{"compound": "GdCuGa2", "space_group": "Cmmm", "method": "WC", "density of electronic states g(E) within roughly 0.2 eV on either side of the Fermi level [states/eV per atom]": 0.603, "electron spin polarization in an energy window around EF [%]": -8.98, "maximum local spin moment [Bohr magnetons]": 6.977}
{"compound": "Cu3 Sn1", "space_group": "P6̄m2, no. 187", "method": "PBEsol+D3", "density of electronic states g(E) within roughly 0.2 eV on either side of the Fermi level [states/eV per atom]": 0.421}
{"compound": "Cu2IrGa", "space_group": "Fm-3m", "method": "GGA-PBEsol", "density of electronic states g(E) within roughly 0.2 eV on either side of the Fermi level [states/eV per atom]": 0.447, "average Fermi velocity [10⁵ m/s]": 6.798}
{"compound": "Au2 Cu1", "space_group": "P6₃/mmc, no. 194", "method": "PBE+D4", "density of electronic states g(E) within roughly 0.2 eV on either side of the Fermi level [states/eV per atom]": 0.301}
{"compound": "Cu1 O2 Sn1", "space_group": "P4/nmm, no. 129", "method": "PBEsol+D3(BJ)", "density of electronic states g(E) within roughly 0.2 eV on either side of the Fermi level [states/eV per atom]": 0.396}
{"compound": "SiC", "space_group": "P63/mmc", "method": "LDA", "density of electronic states g(E) within roughly 0.2 eV on either side of the Fermi level [states/eV per atom]": 0.117}
{"compound": "MoNbCN", "space_group": "R3m", "method": "GGA-PBE", "density of electronic states g(E) within roughly 0.2 eV on either side of the Fermi level [states/eV per atom]": 0.391, "average Fermi velocity [10⁵ m/s]": 5.247}
{"compound": "ordered W₀.₅Mo₀.₅SiC₂", "space_group": "P3m1, no. 156", "system": "+1% biaxial strain in the (0001) plane, other dimensions held", "method": "LDA", "density of electronic states g(E) within roughly 0.2 eV on either side of the Fermi level [states/eV per atom]": 0.380}
{"compound": "ordered In₀.₅Ga₀.₅Bi", "space_group": "R3m, no. 160", "system": "+1.6% biaxial strain in the (0001) plane", "method": "LDA", "density of electronic states g(E) within roughly 0.2 eV on either side of the Fermi level [states/eV per atom]": 0.131, "strain energy per atom [meV/atom]": 3.914, "average in-plane stress (tensile positive) [GPa]": 1.191}
{"compound": "P2 Ta1 V1", "space_group": "Pmm2, no. 25", "method": "LDA", "density of electronic states g(E) within roughly 0.2 eV on either side of the Fermi level [states/eV per atom]": 0.251}
{"compound": "Al2 Ni1 Ti1", "space_group": "I4/mmm, no. 139", "method": "GGA-PBEsol", "density of electronic states g(E) within roughly 0.2 eV on either side of the Fermi level [states/eV per atom]": 1.060, "average Fermi velocity [10⁵ m/s]": 2.025, "maximum local spin moment [Bohr magnetons]": 0.000, "electron spin polarization in an energy window around EF [%]": 4.59}
{"compound": "Fe1 La2 Mn1 O6", "space_group": "R3̄, no. 148", "system": "+1% uniaxial strain along [0001]", "method": "GGA-PBEsol", "remark": "not the ground state", "density of electronic states g(E) within roughly 0.2 eV on either side of the Fermi level [states/eV per atom]": 0.302, "electron spin polarization in an energy window around EF [%]": -99.91, "maximum local spin moment [Bohr magnetons]": 3.585, "strain energy per atom [meV/atom]": 0.709, "σ_uniaxial (tensile > 0) [GPa]": 2.147}
{"compound": "Mn1 Ni2 Pt1", "space_group": "Pmmm, no. 47", "system": "-0.5% uniaxial strain along [001]", "method": "GGA-PBE", "density of electronic states g(E) within roughly 0.2 eV on either side of the Fermi level [states/eV per atom]": 1.185, "average Fermi velocity [10⁵ m/s]": 2.369, "electron spin polarization in an energy window around EF [%]": -19.04, "maximum local spin moment [Bohr magnetons]": 3.502, "strain energy per atom [meV/atom]": 0.179, "σ_uniaxial (tensile > 0) [GPa]": -1.145}
{"compound": "Ta2Se5", "space_group": "I4/mmm", "method": "GGA-PBEsol", "density of electronic states g(E) within roughly 0.2 eV on either side of the Fermi level [states/eV per atom]": 0.500}
{"compound": "Ge1 Si1 V1", "space_group": "F222, no. 22", "system": "+1.6% biaxial strain in the (010) plane", "method": "LDA", "density of electronic states g(E) within roughly 0.2 eV on either side of the Fermi level [states/eV per atom]": 0.653, "strain energy per atom [meV/atom]": 8.935, "average in-plane stress (tensile positive) [GPa]": 6.504}
{"compound": "Co2 Ni1 Si6", "space_group": "I4/mmm, no. 139", "method": "GGA-PBE", "density of electronic states g(E) within roughly 0.2 eV on either side of the Fermi level [states/eV per atom]": 0.258}
{"compound": "Al6 Cu1 Ru2", "space_group": "C2/m, no. 12", "system": "+3% shear strain between [010] and [100]", "method": "GGA-PBEsol", "density of electronic states g(E) within roughly 0.2 eV on either side of the Fermi level [states/eV per atom]": 0.210, "strain energy per atom [meV/atom]": 5.134}
{"compound": "NiCu2Al", "space_group": "P2/m", "system": "-0.5% biaxial strain in the (001) plane", "method": "optB86b-vdW", "density of electronic states g(E) within roughly 0.2 eV on either side of the Fermi level [states/eV per atom]": 0.437, "average Fermi velocity [10⁵ m/s]": 5.494}
{"compound": "Al3 Co1 Ta1 Ti1", "space_group": "Amm2, no. 38", "method": "LDA", "density of electronic states g(E) within roughly 0.2 eV on either side of the Fermi level [states/eV per atom]": 0.427}
{"compound": "Hg3 La1", "space_group": "Pm3̄m, no. 221", "method": "r²SCAN", "density of electronic states g(E) within roughly 0.2 eV on either side of the Fermi level [states/eV per atom]": 1.046, "average Fermi velocity [10⁵ m/s]": 4.253}
{"compound": "C1 Si7", "space_group": "Pm, no. 6", "system": "-4.5% uniaxial strain along [100], other dimensions held", "method": "r²SCAN", "density of electronic states g(E) within roughly 0.2 eV on either side of the Fermi level [states/eV per atom]": 0.064, "strain energy per atom [meV/atom]": 32.35, "σ_uniaxial (tensile > 0) [GPa]": -13.67}
{"compound": "Ag1 Fe1", "space_group": "P4/mmm, no. 123", "system": "on the lattice of FePt", "method": "GGA-PBE", "density of electronic states g(E) within roughly 0.2 eV on either side of the Fermi level [states/eV per atom]": 0.887, "average Fermi velocity [10⁵ m/s]": 3.698, "electron spin polarization in an energy window around EF [%]": -69.84, "GH [GPa]": 60.65, "E_Hill [GPa]": 162.7, "second-order elastic constant C11 [GPa]": 253.8}
{"compound": "Ge1 Ni3 O4", "space_group": "Cm, no. 8", "method": "rev-vdW-DF2", "density of electronic states g(E) within roughly 0.2 eV on either side of the Fermi level [states/eV per atom]": 0.449, "electron spin polarization in an energy window around EF [%]": -25.06, "maximum local spin moment [Bohr magnetons]": 1.426}
{"compound": "cubic perovskite YRh₃B", "method": "r²SCAN", "density of electronic states g(E) within roughly 0.2 eV on either side of the Fermi level [states/eV per atom]": 0.676}
{"compound": "Bi1 La1 O6 Ru2", "space_group": "R32, no. 155", "method": "GGA-PBEsol", "density of electronic states g(E) within roughly 0.2 eV on either side of the Fermi level [states/eV per atom]": 0.549, "electron spin polarization in an energy window around EF [%]": -59.92, "maximum local spin moment [Bohr magnetons]": 0.734}
{"compound": "Heusler Rh₂CuSn", "space_group": "Fm3̄m, no. 225", "method": "r²SCAN", "density of electronic states g(E) within roughly 0.2 eV on either side of the Fermi level [states/eV per atom]": 0.370, "average Fermi velocity [10⁵ m/s]": 5.534}
{"compound": "ReRu", "space_group": "P3m1", "method": "LDA", "density of electronic states g(E) within roughly 0.2 eV on either side of the Fermi level [states/eV per atom]": 0.755}
{"compound": "Co1 Fe1", "space_group": "Cmmm, no. 65", "method": "GGA-PBEsol", "density of electronic states g(E) within roughly 0.2 eV on either side of the Fermi level [states/eV per atom]": 0.907, "average Fermi velocity [10⁵ m/s]": 3.456, "electron spin polarization in an energy window around EF [%]": -64.21, "maximum local spin moment [Bohr magnetons]": 2.520, "expt.": "Co1 Fe1 (Pm-3m): ordered moment 2.8 μB (for Fe, ordered alloy, approximate, neutron diffraction and magnetization)"}
{"compound": "Bi3 Ni2", "space_group": "P3̄m1, no. 164", "method": "GGA-PBE", "density of electronic states g(E) within roughly 0.2 eV on either side of the Fermi level [states/eV per atom]": 0.651}
{"compound": "Ag4 As1 Sb1 Sr1", "space_group": "R3m, no. 160", "system": "-2.4% uniaxial strain along [0001], other dimensions held", "method": "r2SCAN+rVV10", "density of electronic states g(E) within roughly 0.2 eV on either side of the Fermi level [states/eV per atom]": 0.125}
{"compound": "Co2 K1 O3 Rb1", "space_group": "R3̄m, no. 166", "method": "vdW-DF-C09", "remark": "not the ground state", "density of electronic states g(E) within roughly 0.2 eV on either side of the Fermi level [states/eV per atom]": 0.502, "electron spin polarization in an energy window around EF [%]": -21.76, "maximum local spin moment [Bohr magnetons]": 1.050}
{"compound": "LaYTe6", "space_group": "Amm2", "system": "+0.8% biaxial strain in the (001) plane", "method": "PBE+D3(BJ)", "remark": "doubtful", "density of electronic states g(E) within roughly 0.2 eV on either side of the Fermi level [states/eV per atom]": 0.271}